Calculated properties

| Crystal | Space group | Functional | Result |
|---|---|---|---|
| KTl3Mn2Cl9 | P-3m1, #164 | r2SCAN+U+rVV10 | magnitude of C_Q(Mn) 9.72 MHz; highest zero-field quadrupole resonance frequency of the Mn nuclei 2.92 MHz |
| Ba2ZnTaO6 | Fm-3m | DFT-r2SCAN | small-sphere absorption in water over the 400–700 nm range 2.3 μm²/μm³; small-sphere absorption in water over the 700–1350 nm range 30 μm²/μm³ |
| Li4ZnH6 | Cc, #9 | DFT-r2SCAN | atomic volume 10.1 Å³ per atom |
| C8H11NO7 | P-1 | r2SCAN+rVV10 | hull distance 108 meV atom⁻¹; cohesive energy 4.83 eV/atom; crystallographic density D_x 1.75 g/cm³ |